{"compound": "zinc-blende GaP", "space_group": "F-43m", "system": "Cr on Ga's site, charge -2, spin 5/2, about Td symmetry, nucleus: P with 4 Ga at 2.35 to 2.36 Å, 9.74 Å from the atom with the most spin, mean of 12 alike", "method": "DD-PBE0 on HSE06 geometries", "remark": "the isotropic part lacks core polarization", "isotropic ³¹P hyperfine coupling constant [MHz]": 1.98, "b(³¹P) (A∥ = a + 2b) [MHz]": 0.10}
{"compound": "ZB InP", "system": "N replacing P next to a vacancy on the P sublattice, charge 0, spin 1/2, about C1 symmetry, nucleus: P with 4 In at 2.54 to 2.58 Å, 6.64 Å from the atom with the most spin", "method": "DD-PBE0 on HSE06 geometries", "remark": "this charge is never the stable one; the isotropic part lacks core polarization", "isotropic ³¹P hyperfine coupling constant [MHz]": 66.6, "b(³¹P) (A∥ = a + 2b) [MHz]": 6.63}